Calculated properties

When PbSi7C3Ge5 (R3m) is calculated with r²SCAN, the density ρ is 4.606 g/cm3, the mean NN distance is 2.143 angstrom, the cell parameter a is 3.704 angstrom, the c is 73.09 angstrom and the average nearest-neighbor distance at the 3-coordinate Pb site is 2.297 angstrom.
When SnCr6P (Pm-3) is calculated with r²SCAN (remark: doubtful), the isotropic aggregate VS is 3.586 km s⁻¹ and the Debye temperature from elastic wave velocities is 515.0 K.
When Pb2Zn2S3Te (Amm2) is calculated with PBEsol+D3(BJ), the calculated electronic band gap is 0.36 eV.
When Cd2GeO4 (I-42d) is calculated with SG4, the hole conductivity effective mass (directional harmonic mean) is 1.557 m_0.